DFT results

| crystal | system | method | final-state length of the newly formed Si–Br bond [angstrom] | final-state length of the newly formed Si–H bond [angstrom] |
|---|---|---|---|---|
| slab of Si(110) whose top-layer atoms are each capped with one H | etch step (*Si)(*SiH)2SiBr + HBr(g) → (*SiH)2SiBr2 + *SiH (HBr breaking the Si-Si back bond), in-plane cell area of 1.25 nm² | r2SCAN+rVV10 | 2.24 | 1.50 |